Computed values

[RPBE ΔSCF on r2SCAN+rVV10 geometries] adsorbate-free Cu(111), N atom (bonded to 2 F, and to 2 Cu of the surface) of intact adsorbed NF2, at a coverage of 1.14/nm² (remark: its lab check passed, but had no case like this): binding energy Eb of the nitrogen 1s level with respect to the Fermi energy after calibration to one experimental line = 400.61 eV
[PBEsol ΔSCF on r2SCAN+rVV10 geometries] bare TiN(100), Si atom (bonded to C and 3 Cl, and to N of the surface) of intact adsorbed Si(nPr)Cl3, coverage 0.86 per nm² (remark: its lab check passed, but had no case like this; at best metastable, as a reacted form is lower; a bond of the surface opens): binding energy Eb of the silicon 2p3/2 level with respect to the Fermi energy after calibration to one experimental line = 102.29 eV
[r²SCAN] In-Ga-Zn oxide (amorphous, 1:1:4 metal atomic ratio), Zn atom (bonded to 4 O; 2.45 Å from the defect) at interstitial H (charge +1; as a hydroxyl; nearest metals Zn at 2.5 Å, Zn at 2.5 Å, In at 2.6 Å, Zn at 2.7 Å and In at 2.7 Å) (remark: such values missed their lab check; a learned potential made the glass; includes a lasting rearrangement of the glass): zinc-67 quadrupolar coupling C_Q = -15.4 MHz, EFG asymmetry parameter η = 0.57
[rev-vdW-DF2] PF3 adsorbed on Mo(110) precovered with 6.8 O per nm², 1.75 nm² cell (remark: this method missed its lab check on clean surfaces; the clean surface's cell may differ in width): change in adsorption energy relative to the clean surface (positive = weaker binding) = 0.13 eV
[harmonic transition-state theory on RPBE//rev-vdW-DF2] CH3N(C)CHCH2* → CH3N(C)CHCH* + H* on Al/Co-terminated CoAl(110) (remark: the program warned about an electronic state): log10 of the forward rate constant in s⁻¹ at 200 °C = 4.2, log10 of the forward rate constant in s⁻¹ at 300 °C = 5.7, log10 of the forward rate constant in s⁻¹ at 400 °C = 6.7, 300 °C reverse rate constant per site at unit coverages, log10(k/s⁻¹) = 0.0
[r2SCAN+rVV10] SiHCl3 adsorbed on the clean, buckled-dimer Si(100)-p(2×2) surface, adsorbed as the whole molecule, 0.85 per square nanometre (remark: at best metastable, as a reacted form is lower in r2SCAN+rVV10): adsorption-induced deformation energy of the surface = 0.01 eV, E_def(adsorbate) = 0.01 eV, adsorbate-surface interaction energy relative to the deformed fragments = -0.44 eV, nonlocal dispersion component of E_ads = -0.27 eV, adsorption ΔZPE = 0.01 eV, highest normal-mode wavenumber of the adsorbate in the harmonic approximation = 2311 cm-1
[r²SCAN] C (carbon) (Fd-3m), (1 0 0) facet, 19.6 Å slab model, cleavage plane between atomic layers spaced 0.89 Å apart, reconstructed with lateral cell dimensions 2.52 Å × 5.03 Å, for the C atom nearest the vacuum: net Bader charge = 0.02 e, nearest-neighbour C-C distance = 1.374 Å
[r2SCAN on HSE06 geometries] alpha-quartz SiO2 (P3221), Nb on Si's site, charge -1, spin 1, about C2 symmetry, nucleus: O with 2 Si at 1.61 to 1.63 Å, 3.4 Å from the atom with the most spin, mean of 2 alike (remark: in a test radical the isotropic part was over 25% off the all-electron value): a_iso(¹⁷O) = -1.24 MHz, anisotropic ¹⁷O hyperfine coupling constant b (A∥ = a + 2b) = -0.41 MHz
[GGA-PBEsol] NiAl (nickel monoaluminide) (Pm-3m), under [111] uniaxial tensile stress (remark: not checked against measurements; in r2SCAN an instability sets in before the peak): engineering strain corresponding to the ideal tensile strength = 25 %
[RPBE on rescaled r2SCAN geometries] Ru2Al3 intermetallic (I4/mmm), O interstitial, 1 bar O2 atmosphere, in the absence of compound formation (remark: not checked against measurements; beyond the dilute limit, so only a formal value): log10 of the oxygen solubility (atoms per host atom) at 100 °C = 5.3, log10 of the oxygen solubility (atoms per host atom) at 400 °C = 0.9, log10 of the oxygen solubility (atoms per host atom) at 800 °C = -1.1
[harmonic transition-state theory on RPBE//rev-vdW-DF2] splitting of CHCHCHCHCH* into CHCHCH* + C2H2* on the mixed nickel/silicon-terminated NiSi(111) surface: log10 of the forward rate constant in s⁻¹ at 200 °C = 4.0, log10 of the forward rate constant in s⁻¹ at 300 °C = 5.7, log10 of the forward rate constant in s⁻¹ at 400 °C = 6.8, 300 °C reverse rate constant per site at unit coverages, log10(k/s⁻¹) = -1.7
[HSE06 on r2SCAN+rVV10 geometries] polar orthorhombic (Pca21) ZrO2 with Al on 6.25% of the cation sites and compensating vacancies on 1.56% of the O sites, (111) film at 0% biaxial strain, one quasi-random Zr30Al2O63 cell, lowest unconstrained path found for polarization reversal in 32 formula units: calculated band gap (at the transition state) = 5.10 eV
[r2SCAN-D4//ωB97X-D3(BJ)] gas-phase dissociative ionization e⁻ + i-C3F7 → C3F6⁺ + F + 2 e⁻, parent molecule: heptafluoroisopropyl radical (remark: not checked against measurements): 0 K thermochemical limit for the reaction = 13.12 eV
[r²SCAN] In-Ga-Zn oxide (amorphous, 1:3:2 metal atomic ratio), Ga atom (bonded to 4 O at 1.83 to 1.88 Å) (the lower in coupling of 2 such), quenched, defect-free, sample ID 1 (remark: such values missed their lab check; a learned potential made the glass): ⁷¹Ga QCC (C_Q) = -16.0 MHz, EFG asymmetry parameter η = 0.36
[CCSD(T)//ωB97X-D3(BJ)] gas-phase dissociative electron attachment e⁻ + BMe2(SMe) → BMe2 + SMe⁻ (remark: not checked against measurements): 0 K thermochemical limit for the reaction = 2.77 eV
[ωB97M-V//ωB97X-D3(BJ)] gas-phase dissociation Mg(NH2)(OiPr)⁻ → Mg(NH2)⁻ + OiPr (remark: not checked against measurements): dissociation energy D_0 = 3.33 eV